Formula & Space group & Case & Theory & Result & experimental value \\
\hline
Ta8HgSe & P4/nmm & - & r2SCAN+rVV10 & lowest plasma frequency of any direction 1.10 eV; highest plasma frequency of any direction 4.81 eV; root-mean-square Fermi velocity 3.61 10⁵ m/s; resistivity times mean free path 12.3 10⁻¹⁶ Ω m²; resistivity times mean free path, along the best axis 8.5 10⁻¹⁶ Ω m²; resistivity times mean free path, along the worst axis 114.1 10⁻¹⁶ Ω m² & - \\
CdCr2O5 & C2/c & - & GGA-PBE & formation energy -1.65 eV per atom & - \\
Li2AuSb & F-43m & - & HSE06 & formation energy -0.60 eV per atom & - \\
Y₃PbC & Pm3̄m, #221 & - & GGA-PBE & density 6.79 g/cm³; energy above competing phases -118 meV/atom; cohesive energy 5.26 eV/atom; states at Fermi level 0.47 per eV per atom & - \\
CsRh₃PbTe₂ & R3̄m, #166 & - & r²SCAN & formation energy -0.28 eV per atom & - \\
AsHBr₂ & P2₁/c, #14 & - & r2SCAN+D4 & magnetic moment 0.00 μB per atom & - \\
LaMg₂Ni₇B₂ & R3̄m, #166 & - & r²SCAN & volume 12.6 Å³ per atom & - \\
Sc₂Ru₃Os & P6₃/mmc, #194 & - & r²SCAN & density 9.97 g/cm³; energy above competing phases 1 meV/atom; cohesive energy 6.25 eV/atom; states at Fermi level 1.01 per eV per atom & - \\
NH₄SnI₅ & P4̄2m, #111 & - & DD-r2SCANH with spin-orbit coupling & computed band gap 2.35 eV & - \\
RbTaReO₆ & Cm, #8 & - & r2SCAN+rVV10 & formation energy -2.40 eV per atom & - \\
La₂GeCl₂ & R3̄m, #166 & - & r2SCAN+rVV10 & formation energy -2.00 eV per atom & - \\
Co₃CdN & Pm3̄m, #221 & - & GGA-PBE & formation energy 0.04 eV per atom & - \\
K₃Fe₄S₆ & C2/m, #12 & element: Fe & PBEsol+U+V (U and V by linear response) & largest moment of an atom by PBEsol+U+V 3.48 μB & - \\
MnCrF₅ & C2/c, #15 & - & r2SCAN+U & computed least direct gap 2.44 eV & - \\
Rb₂MnCl₆ & Fm3̄m, #225 & - & r2SCAN+U+rVV10 & formation energy -1.67 eV per atom & - \\
lithium metaborate (LiBO₂) & Pna2₁, #33 & - & an optimally tuned hybrid (PBE-based) & computed excess of the least direct gap over the band gap, by the optimally tuned hybrid 0.34 eV; tuned share of exact exchange at short range 35.8 %; spread of the Wannier function that it's tuned on 1.84 Å² & - \\
CsLaRu₂O₇ & P4/mmm, #123 & - & GGA-PBEsol & volume 14.5 Å³ per atom & - \\
RbMo₃O₈ & P3̄m1, #164 & - & HSE06 & computed band gap 2.08 eV & - \\
YTh₂SiN₅ & P4/ncc, #130 & - & r²SCAN & volume 14.3 Å³ per atom & - \\
Li₄V₃O₇ & P1, #1 & - & r2SCAN+U & formation energy -2.46 eV per atom & - \\
β′-Ni₂TiAl & - & - & r²SCAN & shear modulus 71 GPa; Young's modulus 189 GPa & Ni2TiAl (phase not stated): Young's modulus = 262.3 GPa (reaction phase in brazed joint, nanoindentation) \\
GdMoC₂ & Pnma, #62 & - & r²SCAN & formation energy -0.30 eV per atom & - \\
LaCeNi₂P₂ & P3̄m1, #164 & - & r²SCAN & density 6.86 g/cm³; energy above competing phases 0 meV/atom; cohesive energy 5.27 eV/atom; states at Fermi level 0.51 per eV per atom & - \\
K₃O(N₃) & P4/mbm, #127 & - & r2SCAN+rVV10 & formation energy -0.62 eV per atom & - \\